With rev-vdW-DF2, we obtain for the CH3CNC* → CH3C* + CN* step on the Ni-terminated (100) facet of δ-Ni2Si, indexed with b < a < c a transition-state N–C bond length for the bond being broken of 1.93 Å, a TS imaginary mode frequency with a frozen slab (absolute value) of 386 cm^-1, a Q_ads^TS (Bader, net) of -1.19 e and a zero-point energy correction to the forward activation energy of -0.05 eV.